Calculated properties

DFT-r2SCAN run on InVHf2 (P4/mmm), (001) plane strained biaxially by +0.5% finished: reflectance at 589 nm = 47.73 %, n(589 nm) = 4.000, extinction coefficient at 589 nm = 2.369, n(193 nm) = 1.093, extinction coefficient at 193 nm = 2.078
MS-PBEl run on TiMoTaC3 (C2) finished: reflectance at 589 nm = 41.90 %, n(589 nm) = 2.643, extinction coefficient at 589 nm = 2.219, n(193 nm) = 2.083, extinction coefficient at 193 nm = 2.439
DFT-PBEsol run on PdNi2Si2 (I4/mmm), at 4 GPa finished: reflectance at 589 nm = 59.10 %, n(589 nm) = 2.948, extinction coefficient at 589 nm = 3.639, n(193 nm) = 1.724, extinction coefficient at 193 nm = 2.097
r2SCAN+rVV10 run on Cr7Ge (Pm-3) finished: reflectance at 589 nm = 66.40 %, n(589 nm) = 4.261, extinction coefficient at 589 nm = 4.801, n(193 nm) = 1.222, extinction coefficient at 193 nm = 2.559
DFT-PBEsol run on AlB2N2Sb (P3m1), in the AlB2N2As lattice finished: reflectance at 589 nm = 22.33 %, n(589 nm) = 1.520, extinction coefficient at 589 nm = 1.216, n(193 nm) = 2.913, extinction coefficient at 193 nm = 1.302
N12 run on Pd3Hf2Si4 (P-3m1), in the Hf2Ni3Si4 lattice finished: reflectance at 589 nm = 46.15 %, n(589 nm) = 3.462, extinction coefficient at 589 nm = 2.410, n(193 nm) = 1.593, extinction coefficient at 193 nm = 1.977
HSE06+BSE run on dipotassium oxide (Pnma) finished: reflectance at 589 nm = 10.77 %, n(589 nm) = 1.977
OFR2 run on AlAgIrNb (P42/mmc) finished: reflectance at 589 nm = 47.59 %, n(589 nm) = 3.235, extinction coefficient at 589 nm = 2.599, n(193 nm) = 1.736, extinction coefficient at 193 nm = 2.505
HSE06+BSE run on SnSc2ZnO6 (R3) finished: reflectance at 589 nm = 12.81 %
DFT-PBEsol run on Al4Co3Pt (P4/mmm), +0.75% axial strain in the [110] direction finished: reflectance at 589 nm = 47.46 %, n(589 nm) = 2.599, extinction coefficient at 589 nm = 2.615, n(193 nm) = 2.158, extinction coefficient at 193 nm = 2.336
DFT-PBEsol run on RuZrSi (P-62m), shear strain of +2.4% between the [1-100] and [0001] directions finished: reflectance at 589 nm = 56.06 %, n(589 nm) = 4.179, extinction coefficient at 589 nm = 3.349, n(193 nm) = 1.968, extinction coefficient at 193 nm = 1.848
DFT-PBEsol run on MgCd3S3Te (Amm2) finished: reflectance at 589 nm = 30.55 %, n(589 nm) = 3.442, extinction coefficient at 589 nm = 0.307, n(193 nm) = 1.576, extinction coefficient at 193 nm = 2.091
LAK run on Sn2Mg2STe3 (P4mm) finished: reflectance at 589 nm = 31.65 %, n(589 nm) = 3.009, n(193 nm) = 1.469, extinction coefficient at 193 nm = 1.910
HLE17 run on 2H-tungsten ditelluride, uniaxial [11-20] strain of +1.5%, laterally clamped finished: reflectance at 589 nm = 44.37 %, n(589 nm) = 4.364, extinction coefficient at 589 nm = 1.614, n(193 nm) = 1.454, extinction coefficient at 193 nm = 1.728
DFT-r2SCAN run on Ni6Pt2LaCaB2 (P6/mmm), (0001) plane strained biaxially by -2% finished: reflectance at 589 nm = 54.33 %, n(589 nm) = 3.071, extinction coefficient at 589 nm = 3.213, n(193 nm) = 1.339, extinction coefficient at 193 nm = 1.840
AM05 run on CuTa (Pm-3m) finished: reflectance at 589 nm = 57.20 %, n(589 nm) = 2.957, extinction coefficient at 589 nm = 3.461, n(193 nm) = 1.666, extinction coefficient at 193 nm = 2.196
OFR2 run on CoSbTe (Pmn21) finished: reflectance at 589 nm = 54.03 %, n(589 nm) = 4.799, extinction coefficient at 589 nm = 2.851, n(193 nm) = 1.302, extinction coefficient at 193 nm = 2.088
LAK run on Pt2Si3 (P63/mmc) finished: reflectance at 589 nm = 42.63 %, n(589 nm) = 2.643, extinction coefficient at 589 nm = 2.271, n(193 nm) = 1.993, extinction coefficient at 193 nm = 1.809
rev-vdW-DF2 run on gold(III) fluoride (C2/m), in the CuF3 lattice (remark: doubtful: the result may have an error that comes from the set-up or the analysis) finished: reflectance at 589 nm = 9.734 %, n(589 nm) = 1.619, extinction coefficient at 589 nm = 0.561
DFT-r2SCAN run on anatase titanium dioxide (I41/amd), -1.5% axial strain in the [100] direction (remark: doubtful: two programs disagree under PBEsol) finished: reflectance at 589 nm = 20.13 %, extinction coefficient at 193 nm = 1.046
DFT-r2SCAN run on alpha-chromium, biaxially strained by +1% in the (001) plane, cell otherwise fixed finished: reflectance at 589 nm = 62.65 %, n(589 nm) = 4.958, n(193 nm) = 0.534; vs experimental value: unstrained Cr (Im-3m): refractive index = 3.281 (at 668 nm, polished bulk mirror, reflected-light polarimetry)
mTASK run on CdAgCsSe2 (I-4m2) finished: reflectance at 589 nm = 15.02 %, n(589 nm) = 2.265, extinction coefficient at 589 nm = 0.000, n(193 nm) = 2.444, extinction coefficient at 193 nm = 1.033
DFT-r2SCAN run on MnIn3Zn2S8 (R-3m) finished: reflectance at 589 nm = 18.75 %, n(589 nm) = 2.511, extinction coefficient at 589 nm = 0.188, n(193 nm) = 2.349, extinction coefficient at 193 nm = 1.854
TPSSh run on SrO2 (Pnma), -0.8% biaxial strain in the (001) plane finished: reflectance at 589 nm = 6.580 %, n(589 nm) = 1.690, extinction coefficient at 589 nm = 0.000, n(193 nm) = 1.843, extinction coefficient at 193 nm = 0.149